DFT results

Task: estimate the DFT-PBEsol result for a single Ni adatom on a pseudomorphic Ni bilayer on the Cu(111) surface (remark: not checked against measurements; the added element's arrangement is assumed).
Answer: hopping diffusion barrier in the easiest direction 0.081 eV

Q: What does DFT-PBEsol give for a lone tungsten adatom on a pseudomorphic Re monolayer film on Ru(0001) (remark: not checked against measurements; the added element's arrangement is assumed)?
A: The hopping diffusion barrier in the easiest direction is 0.533 eV.

Q: What does r2SCAN+rVV10 give for a lone Cu adatom on the Al-alloyed Mo(110) surface, with Al in 25% of top-layer sites (remark: not checked against measurements; the added element's arrangement is assumed)?
A: The hopping diffusion barrier in the easiest direction is 0.399 eV.

Q: What does RPBE give for an O adatom on Ta(110) (remark: the same calculation in r2SCAN+rVV10 missed its lab check on barriers)?
A: The hopping diffusion barrier in the easiest direction is 0.449 eV.

Task: estimate the RPBE result for a single Cu adatom on W(100) (remark: the same calculation in r2SCAN+rVV10 missed its lab check on barriers).
Answer: hopping diffusion barrier in the easiest direction 0.506 eV and hopping diffusion barrier in the second easiest direction 0.625 eV

Task: estimate the r2SCAN+rVV10 result for an Ir self-adatom on Ir(111) with 25 at.% Co in the outermost layer (remark: not checked against measurements; the program warned about an electronic state; the added element's arrangement is assumed).
Answer: hopping diffusion barrier in the easiest direction 0.347 eV

Task: estimate the r2SCAN+rVV10 result for a single Cu adatom on Co(0001) with Au in a quarter of its top layer (remark: not checked against measurements; the added element's arrangement is assumed).
Answer: hopping diffusion barrier in the easiest direction 0.282 eV

Task: estimate the DFT-PBEsol result for a single Zr adatom on bare Si(100), with buckled dimers (p(2×2)) (remark: the same calculation in r2SCAN+rVV10 missed its lab check on barriers).
Answer: hopping diffusion barrier in the easiest direction 1.918 eV

Q: What does r2SCAN+rVV10 give for a Cu adatom on Al(111) (remark: this method missed its lab check on barriers)?
A: The hopping diffusion barrier in the easiest direction is 0.037 eV and the barrier for exchange with a surface atom is 0.555 eV.